With HSE06, we obtain for NaGdIn₁₁Al₃F₂₄ (space group Cmmm, #65) a computed energy gap of 2.74 eV.
Calculations on BeGeSb₂ (space group I-42d, #122) with G₀W₀@r²SCAN yield a computed E_g^QP (G₀W₀) of 0.65 eV.
Calculations on Sm₁₂ScPd₁₁AgSn₁₁ (space group Amm2, #38) with r²SCAN (remark: 4f moments left out) yield a total magnetic moment per atom of 0.00 μ_B/atom.
Calculations on Ni7Si (space group P4332) with r²SCAN yield a mean atomic volume of 10.5 Å^3/atom.
With r²SCAN+rVV10, we obtain for GeOsS (space group Pmn21) a formation energy per atom of -0.33 eV per atom.
With r²SCAN+rVV10, we obtain for tantalum carbosulfide (space group P-3c1, #165) an energy barrier for interlayer sliding of 0.20 meV/Å^2 and a sliding barrier ΔE_slide (larger value if there are two inequivalent gaps) of 0.20 meV/Å^2.
Calculations on Ta3ReSb12O32 (space group P1) with HSE06 yield a computed energy gap of 1.94 eV.
Calculations on α-PbBiVO₅ with r²SCAN yield a density of 7.12 g cm⁻³, an energy above the convex hull of competing phases of -4 meV/atom and an energy of cohesion of 4.94 eV per atom.